DFT results

When a neutral In vacancy in InAlN2 in P3m1 (36-atom cell, from the pure elements) is calculated with r²SCAN, the formation enthalpy is 5.89 eV.

When a neutral Te-on-Ge antisite in GeSb2Te4 in R-3m (28-atom cell, from the pure elements) is calculated with PET-OMat-S (machine-learned potential), the formation enthalpy is 0.36 eV.

We ran SevenNet-l3i5+D3(BJ) (machine-learned potential) on a neutral vacancy on the In sublattice (site 2 of 5) in In5AlN6 in P3m1 (36-atom simulation cell, with respect to the elemental phases) and found that its formation enthalpy is 6.75 eV.

When a neutral Se vacancy (site 1 of 3) in WMoSe3Te in P3m1 (24-atom cell, from the pure elements) is calculated with PBE+D3(BJ), the formation enthalpy is 3.45 eV.

We ran PBE on a neutral S-on-Ge antisite in GeS2 in I-42d (24-atom cell, Ge-rich) and found that its formation enthalpy is 3.73 eV.

We ran MACE-MPA-0+D3(BJ) (machine-learned potential) on a neutral N interstitial in Mg4HfN4 in P-43m (36-atom simulation cell, with respect to the elemental phases) and found that its formation enthalpy is 1.34 eV.

When a neutral Ta vacancy (16-fold site) in TaWCSi in P-1 (under +1.2% of biaxial strain in the (001) plane (on the ordered crystal's own axes), 24-atom cell, from the pure elements) is calculated with PBEsol, the formation enthalpy is 1.84 eV.

We ran PBEsol on a neutral vacancy on the Zr sublattice in cubic Laves phase ZrNi2 (supercell size: 24 atoms, chemical potential limit: Ni-rich) (remark: doubtful: it includes the strain energy of another functional's geometry) and found that its formation enthalpy is 0.24 eV.

When a neutral Ge-on-Si antisite defect (site 7 of 7) in Si7Ge in Cm (supercell size: 32 atoms, chemical potential limit: Si-rich) is calculated with r²SCAN, the formation enthalpy is -0.15 eV.

We ran PBE+D3 on a neutral vacancy on the Ba sublattice in cubic BaSnO3 (40-atom simulation cell, with respect to the elemental phases) (remark: doubtful: it includes the strain energy of another functional's geometry) and found that its formation enthalpy is 8.99 eV.

We ran PBEsol on a neutral Mg vacancy in MgZnO2 in P3m1 (36-atom cell, from the pure elements) and found that its formation enthalpy is 8.49 eV.

When a neutral vacancy on the S sublattice in Pb2SSe in P4/nmm (32-atom simulation cell, with respect to the elemental phases) is calculated with r²SCAN (remark: doubtful: it includes the strain energy of another functional's geometry), the formation enthalpy is 2.57 eV.

When a neutral Cd-on-Hg antisite defect in Cd2HgSeTe2 in P3m1 (24-atom simulation cell, with respect to the elemental phases) is calculated with r²SCAN (remark: doubtful: it includes the strain energy of another functional's geometry), the formation enthalpy is -0.76 eV.

We ran optB88-vdW on a neutral S vacancy (next to 1 Ta and 2 W) in a sheet of TaWMoS6 (27-atom cell, from the pure elements) and found that its formation enthalpy is 3.49 eV.

We ran PET-OMat-S (machine-learned potential) on a neutral vacancy on the La sublattice in pyrochlore La2Ti2O7 in Fd-3m (44-atom simulation cell, with respect to the elemental phases) and found that its formation enthalpy is 11.71 eV.

We ran PET-OMat-S+D3(BJ) (machine-learned potential) on a neutral N vacancy in Al3InN4 in P-43m (32-atom cell, from the pure elements) and found that its formation enthalpy is 3.24 eV.

We ran r²SCAN on a neutral Sb-on-Au antisite defect in aurostibite (AuSb2) (supercell size: 24 atoms, chemical potential limit: Au-rich) (remark: doubtful: it includes the strain energy of another functional's geometry) and found that its formation enthalpy is 0.95 eV.

When a neutral vacancy on the Ti sublattice in HfTi3N4 in Pm-3m (32-atom simulation cell, with respect to the elemental phases) is calculated with SevenNet-l3i5 (machine-learned potential), the formation enthalpy is 2.99 eV.

We ran r²SCAN on a neutral vacancy on the Mg sublattice in dolomite (CaMgC2O6) (40-atom simulation cell, with respect to the elemental phases) (remark: doubtful: it includes the strain energy of another functional's geometry) and found that its formation enthalpy is 10.28 eV.

We ran PET-MAD-S 1.6 (machine-learned potential) on a neutral Zn vacancy (next to 3 S and 1 Te) in Zn2STe in R3m (28-atom cell, from the pure elements) and found that its formation enthalpy is 2.33 eV.

When a neutral vacancy on the Cl sublattice in rock-salt LiCl in Fm-3m (supercell size: 54 atoms, chemical potential limit: Li-rich) is calculated with r²SCAN (remark: doubtful: it includes the strain energy of another functional's geometry), the formation enthalpy is 0.91 eV.

When a neutral vacancy on the S sublattice (next to 3 Mo) in MoWS4 in P-6m2 (referenced to the elemental phases, 24 atoms per supercell, biaxial ε∥ = +1.6% in (0001)) is calculated with rev-vdW-DF2, the formation enthalpy is 3.43 eV.

We ran PBE+D3(BJ) on a neutral Sc-on-Li antisite defect (4-fold site) in LiScS2 in P3m1 (36-atom simulation cell, with respect to the elemental phases) and found that its formation enthalpy is 0.64 eV.

We ran LDA on a neutral Sb interstitial in BiSb3Se6 in Cm (30-atom simulation cell, with respect to the elemental phases) (remark: doubtful: it includes the strain energy of another functional's geometry) and found that its formation enthalpy is 1.85 eV.